hexagonal Mn3Ir (0001) surface [P6_3/mmc, no. 194], 8.1 Å thick film; r²SCAN (remark: doubtful: it includes the strain energy of another functional's geometry); specific surface energy: 2.85 J/m2
orthorhombic Co4HfZrSi4 [Cmmm, no. 65]; PBEsol; lattice parameter a: 5.238 Å; cell parameter along the b axis: 9.580 Å; c lattice constant: 5.238 Å; mass per unit volume: 7.806 g/cm³; nearest-neighbor distance averaged over all atoms: 2.352 Å; mean Si–neighbor distance (5 nearest neighbors): 2.245 Å
PbSnI6 [R3], sheet, 2 layers; r²SCAN; ionisation energy: 6.39 eV
rhombohedral Al5PAs3Sb [R3m, no. 160]; PBE; calculated largest Eg near the Fermi energy: 0.465 eV; calculated energy gap between occupied and unoccupied states: 0.465 eV
LiAg2Ga [Fm-3m], (110) surface, 4.4 Å film; PBEsol; workfunction: 3.78 eV
cubic RhSb3 [Im-3, no. 204]; r²SCAN; calculated band gap Eg: 0.00 eV
LaOBiSeS, nanosheet; PBEsol+D3(BJ) (remark: doubtful: it includes the strain energy of another functional's geometry); formation enthalpy: -1.72 eV atom⁻¹
orthorhombic MgZnO2 [Pmc2_1, no. 26]; MACE-MPA-0 (machine-learned potential); formation enthalpy: -2.18 eV atom⁻¹